Relaxed structures from a DFT study of Mn substituting for Co at the coincidence interface of B20 CoSi(001) with O-terminated α-quartz SiO2(0001)

They can include metastable forms and reference structures, such as a clean host or a free molecule. Learned potentials proposed many of the starting structures, and made any amorphous part.

A slab (Co80MnO84Si116, net moment 20.8 μB), relaxed in r2SCAN with the first 53 atoms held:
281
Lattice="8.7644 0 0 -4.3822 17.5288 0 0 0 35.24" pbc="T T F"
Si 1.779 1.91 15.223
Si 1.935 6.838 15.227
Si 5.923 9.866 15.174
Si 1.665 12.05 15.224
Si -2.712 14.77 15.237
Si 5.79 0.029 15.268
Si 5.902 5.007 15.296
O 5.599 11.293 15.894
O 2.257 5.487 15.989
O 2.32 0.68 16.086
O -2.026 13.551 16.119
O 5.605 1.396 16.151
O 0.958 2.953 16.174
O -3.425 15.816 16.23
O 1.158 16.252 16.186
O 5.63 6.295 16.271
O 6.083 8.739 16.335
O 1.351 13.187 16.349
O 1.503 8 16.36
O 1.635 10.843 16.373
O 6.093 3.86 16.478
Si -2.283 12.115 17.011
Si 5.41 2.585 17.376
Si 5.689 7.503 17.513
Co 2.191 9.478 17.699
Si 1.246 11.928 17.727
Si 1.324 3.064 17.773
Si 1.353 16.142 17.834
Si -3.097 16.15 17.826
Co 2.169 0.791 17.932
Co 6.529 5.221 17.875
Co 2.159 5.287 17.875
Si 1.224 7.343 17.906
Co -2.199 9.685 18.043
Co 2.145 14.01 18.05
Co 6.538 0.801 18.093
Co -2.212 14.024 18.121
Si -0.047 0.686 18.599
Si -0.047 5.081 18.567
Si -0.059 9.455 18.641
Si 4.325 13.792 18.649
Co 3.506 2.916 18.703
Si 4.292 5.077 18.677
Si 4.324 9.534 18.676
Co -0.844 11.763 18.687
Si 4.316 0.619 18.761
Co 7.871 2.94 18.836
Co -0.959 7.318 18.767
Co 3.523 7.393 18.766
Si -0.055 13.936 18.759
Co 3.342 11.687 18.855
Co -0.933 16.084 18.909
Co 3.48 16.097 18.883
O 3.845 3.489 6.538
O -0.762 5.77 6.505
O 3.688 8.125 6.612
O -0.448 11.114 6.559
O -0.421 16.076 6.575
O 7.139 1.266 6.732
O 3.516 12.853 6.783
O 6.395 2.262 7.754
O 1.088 4.45 7.751
O 1.148 9.532 7.793
O 1.084 14.443 7.927
O 2.405 15.055 7.936
O 2.388 5.029 8.036
Si -0.183 5.533 7.993
Si 3.532 3.785 8.101
Si 3.531 8.798 8.071
O 2.456 10.097 8.079
Si -0.073 10.659 8.059
Si 3.467 13.758 8.115
Si -0.1 15.625 8.088
Si 7.65 1.362 8.268
O 4.854 14.471 8.535
O 0.299 2 8.615
O 4.867 9.468 8.675
O 0.431 6.814 8.755
O -1.313 9.952 8.807
O -1.334 14.92 8.849
O 2.894 2.534 8.915
O 4.759 4.419 8.934
O 7.416 4.908 8.925
O 0.469 11.817 9.041
O 0.45 16.809 9.042
O 3.004 7.642 9.076
O 7.363 0.179 9.314
O 2.986 12.824 9.347
Si 6.142 9.566 9.65
Si -2.714 14.599 9.606
Si 1.509 2.2 9.672
Si 6.116 4.527 9.796
Si 1.615 7.199 9.772
Si 1.66 12.227 10.037
Si 1.664 17.111 10.049
O 6.434 8.154 10.388
O -2.512 13.223 10.434
O 1.643 0.841 10.512
O 6.43 3.109 10.527
O 1.102 8.457 10.649
O 1.171 3.409 10.69
O -3.093 15.755 10.667
O 1.901 5.974 10.785
O 5.81 10.656 10.804
O 2.119 15.773 10.826
O 5.869 5.642 10.95
O 2.118 10.934 10.895
O 5.531 0.691 11.113
O 1.071 13.339 11.065
Si -2.838 12.091 11.519
Si -2.985 17.125 11.494
Si 1.472 4.676 11.627
Si 6.085 7.116 11.561
Si 1.506 9.649 11.634
Si 5.978 2.116 11.723
Si 1.544 14.668 11.845
O 4.731 7.599 12.31
O 4.551 12.432 12.309
O 0.101 4.942 12.448
O 0.128 10.052 12.371
O 4.406 17.284 12.362
O 4.729 2.75 12.512
O -1.695 17.083 12.465
O -1.659 12.009 12.644
O 0.271 15.274 12.617
O 7.234 1.897 12.724
O 2.69 4.418 12.652
O -1.487 7.053 12.671
O 2.617 9.188 12.704
O 2.718 14.292 12.895
Si 8.18 0.797 13.449
Si 3.839 8.402 13.372
Si -0.638 11.012 13.387
Si -0.651 16.326 13.415
Si 3.778 3.597 13.491
Si -0.539 6.01 13.468
Si 3.831 13.284 13.467
O 0.698 1.522 14.086
O 0.285 17.456 14.109
O 0.655 6.79 14.223
O 4.75 9.492 14.163
O 0.441 11.906 14.205
O 4.721 4.652 14.303
O 4.941 14.137 14.267
O -1.427 10.051 14.434
O 3.054 2.633 14.541
O 3.242 7.378 14.456
O 3.068 12.246 14.478
O -1.494 15.451 14.476
O 7.267 0.055 14.585
O 7.304 5.21 14.552
Co 1.253 2.035 20.023
Si 6.481 4.249 20.012
Si 2.148 4.277 20.021
Co 5.625 6.394 20.032
Si 2.132 8.65 20.037
Co 1.227 10.767 19.983
Co 5.623 2.052 20.085
Co 1.266 6.403 20.055
Si 6.493 8.627 20.074
Co 5.621 10.799 20.117
Si -2.291 12.977 20.088
Si 2.109 13.034 20.115
Co -3.166 15.17 20.136
Si -2.278 17.416 20.117
Si 2.132 17.415 20.126
Co 1.236 15.18 20.174
Si -0.91 10.811 20.842
Si 3.478 2.075 20.886
Si 7.878 2.069 20.901
Co 4.375 4.196 20.947
Si -0.883 6.444 20.862
Si 3.493 6.447 20.878
Si 3.481 10.818 20.913
Co 0.023 4.187 20.963
Co 0 8.592 20.961
Co 4.397 8.581 20.98
Co 0.001 12.93 21.026
Co 4.365 12.955 21.032
Si -0.91 15.212 20.97
Si 3.486 15.209 20.95
Co 0.014 17.354 21.041
Co 4.378 17.353 21.033
Co 2.181 5.111 22.221
Co 6.568 5.114 22.183
Co -2.206 9.526 22.245
Co 2.194 9.509 22.234
Co 2.165 0.758 22.257
Co 6.572 0.762 22.269
Si 1.311 2.883 22.302
Si 5.668 2.892 22.289
Si 5.693 7.245 22.283
Si 1.315 7.253 22.259
Si 1.319 11.625 22.298
Si 5.687 11.638 22.329
Co -2.2 13.857 22.256
Co 2.195 13.885 22.284
Si -3.089 16.024 22.348
Si 1.299 16.035 22.375
Si -0.069 5.08 23.081
Si 4.312 5.071 23.095
Co -0.941 7.305 23.127
Co 3.458 7.297 23.134
Si -0.074 9.449 23.09
Si 4.327 9.448 23.125
Si -0.057 13.852 23.144
Si -0.071 0.697 23.165
Si 4.271 0.694 23.173
Co 3.441 2.933 23.17
Co 7.791 2.953 23.151
Co -0.946 11.714 23.21
Co 3.432 11.706 23.192
Si 4.326 13.832 23.177
Co -0.963 16.098 23.185
Co 3.422 16.076 23.21
Co 5.6 2.017 24.41
Co 1.249 6.376 24.399
Co 5.635 6.376 24.423
Si 2.153 8.614 24.423
Co 1.243 10.753 24.407
Co 1.238 2.027 24.458
Si 2.123 4.239 24.5
Si 6.503 4.259 24.524
Si 6.537 8.609 24.521
Co 5.655 10.746 24.466
Co 1.288 15.122 24.488
Co -3.146 15.153 24.485
Si -2.241 13.004 24.604
Si 2.151 12.97 24.617
Si -2.288 17.387 24.612
Si 2.103 17.392 24.603
Si -0.928 15.166 25.213
Si 3.47 2.077 25.346
Si 7.872 2.102 25.294
Co -0.013 4.234 25.329
Co 4.369 4.228 25.349
Si -0.876 6.446 25.302
Si 3.525 6.447 25.317
Co -0.007 8.596 25.288
Co 4.416 8.552 25.356
Si -0.81 10.841 25.421
Si 3.513 10.837 25.375
Co 4.413 12.936 25.412
Co 0.002 12.99 25.384
Si 3.543 15.139 25.409
Co -0.037 17.366 25.445
Co 4.304 17.391 25.358
Co 2.224 9.428 26.509
Co 6.468 1.007 26.634
Co 2.173 5.167 26.595
Co 6.548 5.196 26.616
Si 1.312 7.314 26.576
Co -2.131 9.504 26.646
Co 2.135 0.799 26.706
Co 2.185 13.784 26.785
Co -2.228 13.959 26.766
Co 2.211 16.295 26.807
Si 1.244 2.958 26.892
Si 5.769 11.637 26.937
Si 5.614 3.082 27.021
Si 5.661 7.279 26.956
Mn 1.145 11.486 27.065
Co 0.214 15.191 27.089
Co -3.923 16.036 27.343
Si -0.134 0.835 27.437
Co 7.826 2.992 27.442
Si -1.646 16.298 27.398
Si 4.357 0.884 27.502
Co 3.422 3.019 27.482
Si 4.297 5.172 27.545
Co -0.827 7.294 27.503
Co 3.382 7.35 27.539
Si 4.444 9.44 27.495
Co 3.552 11.537 27.541
Si -0.088 5.048 27.584
Si 0.02 9.345 27.592
Si -0.369 13.138 27.732
Si 4.416 13.635 27.652
Si 2.866 15.192 28.631
Si 1.457 6.43 28.747
Si 2.415 9.922 28.807

A slab (Co81O84Si116, net moment 17.1 μB), relaxed in r2SCAN with the first 53 atoms held:
281
Lattice="8.7644 0 0 -4.3822 17.5288 0 0 0 35.24" pbc="T T F"
Si 1.779 1.91 15.223
Si 1.935 6.838 15.227
Si 5.923 9.866 15.174
Si 1.665 12.05 15.224
Si -2.712 14.77 15.237
Si 5.79 0.029 15.268
Si 5.902 5.007 15.296
O 5.599 11.293 15.894
O 2.257 5.487 15.989
O 2.32 0.68 16.086
O -2.026 13.551 16.119
O 5.605 1.396 16.151
O 0.958 2.953 16.174
O -3.425 15.816 16.23
O 1.158 16.252 16.186
O 5.63 6.295 16.271
O 6.083 8.739 16.335
O 1.351 13.187 16.349
O 1.503 8 16.36
O 1.635 10.843 16.373
O 6.093 3.86 16.478
Si -2.283 12.115 17.011
Si 5.41 2.585 17.376
Si 5.689 7.503 17.513
Co 2.191 9.478 17.699
Si 1.246 11.928 17.727
Si 1.324 3.064 17.773
Si 1.353 16.142 17.834
Si -3.097 16.15 17.826
Co 2.169 0.791 17.932
Co 6.529 5.221 17.875
Co 2.159 5.287 17.875
Si 1.224 7.343 17.906
Co -2.199 9.685 18.043
Co 2.145 14.01 18.05
Co 6.538 0.801 18.093
Co -2.212 14.024 18.121
Si -0.047 0.686 18.599
Si -0.047 5.081 18.567
Si -0.059 9.455 18.641
Si 4.325 13.792 18.649
Co 3.506 2.916 18.703
Si 4.292 5.077 18.677
Si 4.324 9.534 18.676
Co -0.844 11.763 18.687
Si 4.316 0.619 18.761
Co 7.871 2.94 18.836
Co -0.959 7.318 18.767
Co 3.523 7.393 18.766
Si -0.055 13.936 18.759
Co 3.342 11.687 18.855
Co -0.933 16.084 18.909
Co 3.48 16.097 18.883
O 3.845 3.488 6.538
O -0.76 5.769 6.504
O 3.687 8.125 6.611
O -0.451 11.11 6.557
O -0.42 16.075 6.575
O 7.138 1.266 6.732
O 3.516 12.851 6.784
O 6.395 2.263 7.753
O 1.089 4.448 7.752
O 1.149 9.532 7.791
O 1.084 14.442 7.927
O 2.405 15.055 7.936
O 2.389 5.027 8.035
Si -0.182 5.532 7.992
Si 3.532 3.784 8.1
Si 3.531 8.798 8.071
O 2.456 10.096 8.08
Si -0.074 10.658 8.058
Si 3.466 13.758 8.115
Si -0.1 15.624 8.087
Si 7.649 1.363 8.268
O 4.853 14.472 8.534
O 0.299 1.999 8.615
O 4.867 9.466 8.675
O 0.431 6.813 8.755
O -1.313 9.951 8.807
O -1.334 14.918 8.847
O 2.893 2.533 8.914
O 4.759 4.418 8.934
O 7.416 4.907 8.924
O 0.469 11.817 9.04
O 0.448 16.808 9.043
O 3.003 7.64 9.074
O 7.362 0.179 9.313
O 2.985 12.824 9.347
Si 6.143 9.565 9.649
Si -2.714 14.598 9.605
Si 1.508 2.2 9.672
Si 6.116 4.526 9.795
Si 1.614 7.199 9.771
Si 1.658 12.227 10.037
Si 1.663 17.111 10.048
O 6.434 8.154 10.388
O -2.513 13.223 10.434
O 1.642 0.841 10.512
O 6.431 3.108 10.526
O 1.102 8.459 10.646
O 1.171 3.41 10.688
O -3.091 15.756 10.665
O 1.899 5.975 10.785
O 5.809 10.656 10.803
O 2.12 15.774 10.826
O 5.87 5.641 10.949
O 2.116 10.936 10.896
O 5.529 0.691 11.113
O 1.069 13.341 11.063
Si -2.838 12.09 11.519
Si -2.984 17.125 11.494
Si 1.472 4.676 11.626
Si 6.086 7.115 11.561
Si 1.506 9.649 11.633
Si 5.979 2.115 11.723
Si 1.544 14.668 11.844
O 4.733 7.597 12.312
O 4.552 12.431 12.31
O 0.13 10.049 12.373
O 4.408 17.282 12.363
O 4.731 2.75 12.514
O 0.102 4.94 12.45
O -1.694 17.083 12.465
O 2.692 4.417 12.649
O -1.657 12.008 12.642
O 0.271 15.274 12.618
O 7.236 1.896 12.722
O -1.485 7.052 12.67
O 2.619 9.186 12.701
O 2.719 14.29 12.894
Si 8.18 0.796 13.449
Si 3.839 8.402 13.372
Si -0.637 11.011 13.387
Si -0.65 16.326 13.415
Si 3.779 3.596 13.49
Si -0.538 6.009 13.468
Si 3.832 13.283 13.467
O 0.698 1.522 14.086
O 0.284 17.456 14.109
O 0.655 6.79 14.223
O 4.75 9.492 14.163
O 0.442 11.906 14.204
O 4.721 4.652 14.303
O 4.941 14.137 14.267
O -1.427 10.051 14.434
O 3.053 2.633 14.54
O 3.242 7.378 14.456
O 3.068 12.245 14.478
O -1.494 15.452 14.475
O 7.267 0.054 14.585
O 7.304 5.21 14.552
Co 1.254 2.034 20.023
Si 6.483 4.249 20.014
Si 2.149 4.277 20.022
Co 5.626 6.394 20.031
Si 2.132 8.649 20.039
Co 1.225 10.766 19.982
Co 5.624 2.052 20.085
Co 1.266 6.402 20.055
Si 6.494 8.628 20.075
Co 5.62 10.799 20.116
Si -2.291 12.979 20.087
Si 2.11 13.033 20.115
Co -3.168 15.172 20.132
Si -2.278 17.415 20.117
Si 2.133 17.415 20.126
Co 1.237 15.18 20.173
Si 3.479 2.074 20.886
Si 7.878 2.07 20.902
Co 4.377 4.195 20.947
Si -0.881 6.445 20.863
Si 3.494 6.446 20.878
Si -0.911 10.815 20.853
Si 3.481 10.82 20.915
Co 0.024 4.186 20.965
Co 0.002 8.592 20.965
Co 4.395 8.58 20.979
Co 0.005 12.934 21.02
Co 4.364 12.954 21.032
Si -0.911 15.214 20.969
Si 3.487 15.208 20.95
Co 0.015 17.354 21.04
Co 4.377 17.355 21.032
Co 2.184 5.112 22.223
Co 6.573 5.116 22.185
Co -2.213 9.514 22.243
Co 2.195 9.51 22.229
Co -2.208 13.869 22.25
Co 2.166 0.758 22.253
Co 6.574 0.762 22.27
Si 1.313 2.883 22.302
Si 5.672 2.893 22.291
Si 5.697 7.248 22.28
Si 1.317 7.255 22.262
Si 1.308 11.621 22.309
Si 5.69 11.638 22.328
Co 2.193 13.884 22.281
Si -3.092 16.025 22.349
Si 1.299 16.034 22.374
Si -0.066 5.083 23.086
Si 4.316 5.068 23.094
Co -0.937 7.309 23.132
Co 3.461 7.297 23.133
Si -0.079 9.462 23.096
Si 4.328 9.451 23.125
Si -0.068 13.851 23.137
Si -0.069 0.695 23.166
Si 4.274 0.693 23.173
Co 3.444 2.929 23.171
Co 7.795 2.952 23.155
Co -0.949 11.697 23.178
Co 3.429 11.711 23.194
Si 4.325 13.833 23.176
Co -0.969 16.105 23.184
Co 3.425 16.077 23.207
Co 5.606 2.011 24.413
Co 1.252 6.379 24.404
Co 5.642 6.373 24.414
Si 2.162 8.606 24.436
Co 1.276 10.723 24.422
Co 1.24 2.019 24.457
Si 2.127 4.237 24.495
Si 6.515 4.262 24.529
Si 6.535 8.615 24.516
Co 5.656 10.755 24.465
Co 1.302 15.133 24.475
Co -3.151 15.152 24.491
Si -2.236 13.001 24.586
Si 2.144 12.964 24.64
Si -2.286 17.381 24.615
Si 2.106 17.388 24.603
Si -0.929 15.158 25.207
Si 3.473 2.075 25.345
Si 7.879 2.108 25.302
Co -0.004 4.24 25.333
Co 4.382 4.221 25.342
Si 3.532 6.44 25.311
Si -0.866 6.459 25.312
Co 4.409 8.549 25.342
Co 0.006 8.603 25.291
Co -0.038 13.042 25.318
Si 3.52 10.827 25.359
Co 4.416 12.941 25.407
Si 3.529 15.116 25.412
Co 4.309 17.385 25.366
Si -0.776 10.87 25.453
Co -0.029 17.351 25.455
Co 2.251 9.431 26.54
Co 6.481 1.001 26.638
Co 2.179 5.158 26.579
Co 6.564 5.204 26.619
Si 1.316 7.334 26.615
Co -2.164 9.514 26.618
Co 2.143 0.795 26.706
Co -2.199 13.924 26.783
Co 2.21 16.279 26.796
Si 1.255 2.963 26.89
Si 5.675 7.298 26.947
Co 1.143 11.488 26.855
Co 2.167 13.721 26.853
Si 5.63 3.085 27.017
Si 5.742 11.61 26.95
Co 0.221 15.163 27.094
Co -3.911 16.029 27.332
Si -0.119 0.846 27.442
Si -1.632 16.286 27.394
Si 4.367 0.894 27.503
Co 3.435 3.018 27.475
Co 7.842 3.013 27.451
Si 4.31 5.169 27.529
Co 3.421 7.305 27.487
Co -0.823 7.356 27.494
Si 4.38 9.432 27.527
Si -0.031 9.501 27.53
Co 3.496 11.562 27.501
Si -0.067 5.093 27.586
Si -0.253 13.038 27.611
Si 4.435 13.632 27.639
Si 2.887 15.209 28.615
Si 1.585 6.376 28.743
Si 1.987 10.363 28.736

A slab (Co80MnO84Si116, net moment 19.5 μB), relaxed in r2SCAN with the first 53 atoms held:
281
Lattice="8.7644 0 0 -4.3822 17.5288 0 0 0 35.24" pbc="T T F"
Si 1.779 1.91 15.223
Si 1.935 6.838 15.227
Si 5.923 9.866 15.174
Si 1.665 12.05 15.224
Si -2.712 14.77 15.237
Si 5.79 0.029 15.268
Si 5.902 5.007 15.296
O 5.599 11.293 15.894
O 2.257 5.487 15.989
O 2.32 0.68 16.086
O -2.026 13.551 16.119
O 5.605 1.396 16.151
O 0.958 2.953 16.174
O -3.425 15.816 16.23
O 1.158 16.252 16.186
O 5.63 6.295 16.271
O 6.083 8.739 16.335
O 1.351 13.187 16.349
O 1.503 8 16.36
O 1.635 10.843 16.373
O 6.093 3.86 16.478
Si -2.283 12.115 17.011
Si 5.41 2.585 17.376
Si 5.689 7.503 17.513
Co 2.191 9.478 17.699
Si 1.246 11.928 17.727
Si 1.324 3.064 17.773
Si 1.353 16.142 17.834
Si -3.097 16.15 17.826
Co 2.169 0.791 17.932
Co 6.529 5.221 17.875
Co 2.159 5.287 17.875
Si 1.224 7.343 17.906
Co -2.199 9.685 18.043
Co 2.145 14.01 18.05
Co 6.538 0.801 18.093
Co -2.212 14.024 18.121
Si -0.047 0.686 18.599
Si -0.047 5.081 18.567
Si -0.059 9.455 18.641
Si 4.325 13.792 18.649
Co 3.506 2.916 18.703
Si 4.292 5.077 18.677
Si 4.324 9.534 18.676
Co -0.844 11.763 18.687
Si 4.316 0.619 18.761
Co 7.871 2.94 18.836
Co -0.959 7.318 18.767
Co 3.523 7.393 18.766
Si -0.055 13.936 18.759
Co 3.342 11.687 18.855
Co -0.933 16.084 18.909
Co 3.48 16.097 18.883
O 3.847 3.485 6.537
O -0.755 5.767 6.503
O 3.689 8.122 6.611
O -0.449 11.104 6.553
O -0.424 16.071 6.572
O 7.137 1.266 6.736
O 3.515 12.849 6.784
O 6.399 2.265 7.758
O 1.093 4.448 7.752
O 1.152 9.532 7.791
O 1.088 14.444 7.925
O 2.409 15.057 7.933
O 2.393 5.028 8.033
Si -0.178 5.532 7.992
Si 3.537 3.784 8.1
Si 3.534 8.798 8.07
O 2.46 10.097 8.077
Si -0.071 10.658 8.056
Si 3.469 13.758 8.114
Si -0.097 15.626 8.085
Si 7.653 1.363 8.27
O 4.857 14.471 8.532
O 0.304 1.999 8.613
O 4.871 9.467 8.671
O 0.435 6.813 8.754
O -1.308 9.952 8.808
O 2.897 2.536 8.917
O 4.765 4.419 8.931
O 7.421 4.907 8.925
O -1.329 14.921 8.851
O 0.471 11.821 9.033
O 0.455 16.812 9.035
O 3.006 7.643 9.076
O 7.366 0.182 9.317
O 2.987 12.826 9.346
Si 6.145 9.567 9.648
Si -2.711 14.601 9.604
Si 1.511 2.203 9.673
Si 6.12 4.528 9.795
Si 1.617 7.2 9.772
Si 1.659 12.229 10.034
Si 1.664 17.114 10.048
O 6.436 8.158 10.389
O -2.51 13.229 10.439
O 1.645 0.846 10.517
O 6.432 3.11 10.528
O 1.102 8.458 10.648
O 1.17 3.413 10.687
O -3.093 15.761 10.66
O 1.904 5.976 10.785
O 5.81 10.661 10.799
O 2.117 15.775 10.826
O 5.872 5.645 10.947
O 2.114 10.936 10.892
O 5.528 0.693 11.111
O 1.069 13.341 11.061
Si -2.837 12.093 11.519
Si -2.984 17.127 11.494
Si 1.472 4.678 11.626
Si 6.086 7.118 11.561
Si 1.506 9.65 11.633
Si 5.978 2.116 11.723
Si 1.544 14.668 11.844
O 4.731 7.598 12.309
O 4.552 12.431 12.309
O 0.101 4.945 12.447
O 0.129 10.049 12.372
O 4.407 17.283 12.363
O 4.729 2.752 12.512
O -1.695 17.08 12.465
O -1.658 12.007 12.643
O 0.272 15.272 12.619
O 7.234 1.895 12.724
O 2.688 4.417 12.653
O -1.486 7.056 12.671
O 2.621 9.191 12.7
O 2.719 14.291 12.892
Si 8.18 0.796 13.449
Si 3.839 8.403 13.37
Si -0.637 11.011 13.387
Si -0.65 16.325 13.415
Si 3.778 3.597 13.491
Si -0.539 6.011 13.468
Si 3.832 13.284 13.466
O 0.698 1.522 14.087
O 0.285 17.456 14.109
O 0.655 6.791 14.223
O 4.751 9.492 14.162
O 0.442 11.906 14.204
O 4.721 4.651 14.303
O 4.942 14.138 14.266
O -1.427 10.051 14.435
O 3.054 2.632 14.54
O 3.24 7.38 14.454
O 3.068 12.246 14.478
O -1.493 15.452 14.477
O 7.267 0.054 14.586
O 7.303 5.21 14.55
Co 1.254 2.04 20.017
Si 6.475 4.248 20.009
Si 2.147 4.277 20.016
Co 5.617 6.394 20.037
Si 2.135 8.648 20.03
Co 1.221 10.751 19.994
Co 5.621 2.051 20.084
Co 1.251 6.403 20.058
Si 6.478 8.626 20.07
Co 5.623 10.805 20.117
Si -2.286 12.989 20.097
Si 2.108 13.036 20.115
Co -3.164 15.181 20.12
Si -2.279 17.416 20.115
Si 2.131 17.414 20.126
Co 1.24 15.189 20.168
Si 3.476 2.073 20.882
Si 7.876 2.07 20.897
Si -0.896 6.439 20.862
Si 3.49 6.448 20.879
Si -0.916 10.829 20.863
Si 3.486 10.823 20.915
Si 3.493 15.206 20.945
Co 0.022 4.191 20.968
Co 4.371 4.194 20.951
Co 0.008 8.583 20.968
Co 4.381 8.58 20.979
Co 0.006 12.948 21.001
Co 4.363 12.949 21.033
Si -0.913 15.206 20.973
Co 0.011 17.35 21.045
Co 4.378 17.357 21.022
Co 2.173 0.757 22.249
Co 2.176 5.117 22.217
Co 6.562 5.114 22.186
Co -2.217 9.495 22.229
Co 2.175 9.523 22.215
Co 6.569 0.764 22.266
Si 1.313 2.881 22.291
Si 5.668 2.892 22.288
Si 1.305 7.25 22.274
Si 5.689 7.249 22.283
Si 1.288 11.637 22.314
Si 5.696 11.638 22.334
Co -2.217 13.88 22.272
Co 2.192 13.882 22.277
Si -3.079 16.026 22.341
Si 1.299 16.028 22.369
Si -0.068 0.7 23.139
Si -0.076 5.086 23.09
Si 4.309 5.068 23.099
Co -0.946 7.314 23.135
Co 3.446 7.301 23.138
Si 4.322 9.447 23.124
Si -0.095 9.467 23.102
Si -0.079 13.842 23.143
Si 4.27 0.688 23.176
Co 3.432 2.935 23.175
Co 7.793 2.957 23.152
Co -0.937 11.668 23.168
Co 3.413 11.707 23.191
Si 4.324 13.836 23.161
Co -0.954 16.085 23.215
Co 3.431 16.08 23.196
Co 1.233 2.017 24.439
Co 5.597 2.014 24.405
Co 1.244 6.377 24.413
Co 5.628 6.373 24.421
Si 2.149 8.61 24.447
Co 1.274 10.73 24.42
Si 2.119 4.235 24.504
Si 6.502 4.258 24.533
Si 6.516 8.62 24.518
Co 5.626 10.759 24.47
Si -2.242 12.987 24.549
Co -3.138 15.144 24.48
Co 1.309 15.143 24.474
Si -2.267 17.377 24.584
Si 2.09 17.399 24.585
Si 2.131 12.974 24.652
Si 7.865 2.1 25.297
Co -0.017 4.234 25.335
Si 3.52 6.435 25.32
Si -0.878 6.458 25.316
Co 4.389 8.545 25.346
Co -0.008 8.605 25.294
Co -0.05 12.999 25.283
Si -0.824 15.159 25.329
Co 4.341 17.393 25.309
Si 3.49 2.062 25.36
Co 4.375 4.211 25.358
Si 3.506 10.823 25.355
Si -0.798 10.859 25.434
Co 4.38 12.947 25.382
Si 3.541 15.098 25.363
Co -0.042 17.334 25.468
Co 2.108 0.797 26.643
Co 6.439 1.024 26.644
Co 2.166 5.15 26.588
Co 6.553 5.202 26.624
Si 1.304 7.341 26.619
Co -2.182 9.521 26.625
Co 2.221 9.453 26.554
Co -2.2 13.907 26.688
Co 2.365 16.342 26.729
Si 1.243 2.944 26.873
Co 1.122 11.546 26.87
Si 5.72 11.62 26.902
Co 2.087 13.807 26.88
Si 5.658 7.297 26.952
Si 5.609 3.093 27.063
Co -3.833 16.017 27.238
Si -0.134 0.8 27.412
Co 7.832 2.993 27.45
Si -1.554 16.277 27.397
Co 3.416 2.986 27.511
Si 4.287 5.16 27.549
Co 3.405 7.303 27.492
Co -0.838 7.357 27.496
Si 4.354 9.443 27.524
Si -0.047 9.514 27.532
Co 3.474 11.587 27.488
Si -0.151 13.345 27.51
Si 4.304 0.79 27.595
Si -0.081 5.08 27.59
Si 4.453 13.646 27.595
Mn 0.657 15.716 28.246
Si 3.115 15.342 28.607
Si 1.548 6.386 28.747
Si 1.948 10.422 28.743
